orthorhombic HfMo2Si6 (C222) by DFT-PBEsol -> incompressibility 190 GPa
AlNbO4 (F-43m) by SevenNet-0+D3(BJ) (machine-learned potential) -> incompressibility 89 GPa
orthorhombic SiC (I212121) by PET-OMAD-S (machine-learned potential) -> incompressibility 176 GPa; vs experiment: SiC (cubic, F-43m): bulk modulus 210 GPa (293 K, polycrystal average from single-crystal data)
rhombohedral Pb3GeO8 (R-3) by PET-OMat-S (machine-learned potential) -> incompressibility 140 GPa
trigonal HfNbN2 (P-3m1), 2:2 superlattice by DFT-PBEsol -> incompressibility 307 GPa
Al3BP2As2 (Pmm2) by PET-OMAD-S (machine-learned potential) -> incompressibility 87 GPa
rhombohedral Sn2GePb5 (R3m) by DFT-PBEsol -> incompressibility 35 GPa
tetragonal ordered W0.5Mo0.5Ru (P4/mmm) by PET-OMat-S (machine-learned potential) -> incompressibility 275 GPa